First-principles data

Crystal; Space group; Case; Method; Result
Au2In2SnSb (gold indium tin antimonide); R3m, #160; -; r²SCAN; volume per atom 25 Å3/atom
RhCaO6Br; P312, #149; lattice parameters set to SrRhO6Br values; GGA-PBEsol; "second-order elastic constant C13 23.77 GPa; second-order elastic constant C33 87.03 GPa; second-order elastic constant C44 23.18 GPa; Poisson's ratio from the Hill-averaged bulk and shear moduli 0.265; aggregate compressional wave velocity V_P 5.389 km/s; v_t (polycrystal) 3.046 km/s"